Simulation summary

WAs2 (space group I4/mmm) was studied in PBE, where its cell volume per atom equals 18.8 Å³ per atom.
Mg2GeSiN4 (space group Pc, #7) was studied in PBE, where its shortest center-to-vertex distance in the Ge coordination polyhedron equals 1.856 Å and its longest Ge bond length in the first coordination shell equals 1.883 Å.